Computed values

RPBE//rev-vdW-DF2 predicts that the elementary step Si₂H₆* → SiH₃SiH₂* + H* on the Si termination of Mo₃Si(110) at 5.9 nm⁻² I precoverage (simulation cell of 1.35 nm² in the surface plane) (remark: it may split as it lands; getting through the layer probably has a higher barrier; the reactant is unbound in this method, so this means little) has a barrier height from the adsorbed reactant to the transition state of 1.19 eV. r2SCAN+rVV10//rev-vdW-DF2 gives the reaction cyclo[CCHCHCHCCHCHCH]* → CHCHCCHCHCHCCH* on Rh(100) (remark: the same calculation in rev-vdW-DF2 missed its lab check) a barrier height from the adsorbed reactant to the transition state of 0.74 eV.